HfSc5N6 in No. 12, (010) face, 14.2 Å film by HSE06 → electronic density of states near the Fermi level (within about 0.2 eV) 0.163 states/eV per atom
BiSbSeTe2, P substituting for Sb in a sheet, 1 in 7 by HSE06 → theoretical largest energy gap near the Fermi level 1.157 eV, theoretical HOMO-LUMO gap 1.157 eV
MgYPt2Si2 in P-3m1, (11-20) surface, 8.4 Å film by r2SCAN → work function 4.30 eV
ZnCd4S3Se2 in No. 8, V_Cd⁰ center (site 2 of 4), 30-atom cell by LDA → theoretical largest energy gap near the Fermi level 0.809 eV, theoretical HOMO-LUMO gap 0.809 eV
InZnCo2Ir2Ti2 in No. 115, Mg_Zn center, 1 in 4 by r2SCAN → unit-cell parameter a 4.321 Å, lattice parameter c 6.127 Å, average nearest-neighbor distance at the 8-coordinate dopant site 2.631 Å, relative change in mean atomic volume 0.608 %
Zn4Cu4Hf in No. 139, (100) face, 8.4 Å film by HSE06 (remark: doubtful) → electronic density of states near the Fermi level (within about 0.2 eV) 0.208 states/eV per atom
V3S2, Ti_V center (13-fold site) in a sheet, 6.67% Ti by HSE06 (remark: doubtful) → work function 4.23 eV
TaSi2C3 in No. 8, Sc_Ta center (site 2 of 2), 1 in 6 by LDA → electronic density of states near the Fermi level (within about 0.4 eV) 0.231 states/eV per atom
Pd4Au3Al in I4/mmm, (100) surface, 6.1 Å film by HSE06 → theoretical band gap 0.00 eV
Mo3Rb2As3 in No. 187, Cs_Rb center (site 1 of 2), 1 in 8 by LDA (remark: doubtful: it includes the strain energy of another functional's geometry) → substitution energy -0.12 eV
Cd2MgSSe2 in No. 71 by HSE06 → average volume per atom 21.3 A^3/atom
RhKSe2 in No. 160, (11-20) face, 5.7 Å film by PBEsol → E_vac − E_VBM 3.50 eV
Zn3AuPt2Y3 in No. 189, (10-10) face, 18.9 Å film by HSE06 (remark: doubtful: it includes the strain energy of another functional's geometry) → surface formation energy 1.51 J/m2
Sc2N in No. 186, (11-20) face, 4.8 Å film by PBEsol → electronic density of states near the Fermi level (within about 0.2 eV) 1.232 states/eV per atom
Pd3Cs2S4 in No. 69, (110) face, 5.4 Å film by HISS → E_vac − E_VBM 3.83 eV
Co3ZrHf2 in No. 123, (110) face, 6.6 Å film by HSE12s → net spin moment 0.44 μ_B/atom